crystal & symmetry & functional & remark & mixing energy relative to Pd$_{2}$InHf and Pd$_{2}$InGa in the P4/mmm structure [meV/atom] \\
\hline
ordered Pd$_{3}$In$_{1.5}$Ga$_{0.5}$Hf & Cmmm & DFT (LDA) & doubtful: it includes the strain energy of another functional's geometry & -17.43 \\